DFT results

Within PBEsol on HSE06 geometries, the mean line of the regular Ge atoms inside the amorphous GeO2 in a stack of nitrided GeO2 film on the Ge(001) substrate (remark: one small model of the interface) is found to have a standard deviation of per-atom Ge 2p shifts in the initial-state approximation of 0.13 eV.